First-principles data

Formula; Symmetry; Case; Functional; Remark; Result
HgSe; P3221; +1.6% uniaxial deformation along [1-100]; DFT-PBEsol; -; "ΔE vs. the undeformed cell 0.577 meV/atom; uniaxial stress σ (positive in tension) 0.467 GPa"
CuAgTlAlS4; I-4; -; DFT-HSE06; -; mean atomic volume 22 Å3/atom
FeCSi; C2/m; spins ferromagnetic; DFT-r2SCAN; -; magnetic moment per atom 0.2 Bohr magnetons per atom
SrRu2GeAs; Fmm2; I4mm ordering; PET-OMAD-S (machine-learned potential); -; mean atomic volume 19 Å3/atom
WV2SnS8; P2/m; -; r²SCAN+D3(BJ); doubtful; bulk elastic modulus 38 GPa
Ta4Pd4AgAu3; C2; -; PET-OMat-S (machine-learned potential); -; "G_VRH 69.11 GPa; Young's modulus (Voigt–Reuss–Hill average) 184.1 GPa; Poisson's ratio (Voigt–Reuss–Hill average) 0.332; speed of sound (longitudinal, polycrystalline) 4.214 km s⁻¹; S-wave velocity of the polycrystalline material 2.114 km s⁻¹; Debye temperature from elastic constants 277.1 K"
BeZnPb2As4; C2; -; DFT-HSE06; -; calculated band-gap energy 0.2 eV
Zn3Cd2S2Te3; Cm; -; DFT-PBEsol; -; effective mass of electrons 0.09 m_0
MgTcF6; R-3; -; PET-MAD-S 1.6 (machine-learned potential); -; "G_VRH 23.62 GPa; Young's modulus (Voigt–Reuss–Hill average) 51.95 GPa; stiffness matrix element C11 45.24 GPa; stiffness matrix element C12 -11.14 GPa; stiffness matrix element C13 22.31 GPa; stiffness matrix element C33 82.92 GPa"
Pd6NiBi; P4/mmm; +2% uniaxial strain along [001], other dimensions held; DFT (LDA); -; magnetic moment per atom 0.1 Bohr magnetons per atom
Mg3Ni20B6; Fm-3m; -; DFT-PBE; -; magnetic moment per atom 0.0 Bohr magnetons per atom
CoInAlSe4; I-4; -; CAM-B3LYP; -; calculated band-gap energy 5.1 eV